Computed values

When HfZr2Tl6Ga3 (Fmmm, no. 69) is calculated with r²SCAN, the mean density of states in a window of roughly ±0.4 eV centred on E_F is 0.346 states/eV per atom, the highest zone-center phonon frequency of the computed cell is 170.9 cm⁻¹ and the enthalpy of mixing ΔH_mix from the I4/mmm end members ZrTl2Ga and HfTl2Ga is -0.493 meV atom⁻¹.

We ran r²SCAN on KAg3ClF5 (Pm, no. 6) (remark: doubtful: the cell and its end members may not have kept one structure) and found that its enthalpy of mixing ΔH_mix from the Cmmm end members KAg3Cl6 and KAg3F6 is 17.86 meV atom⁻¹.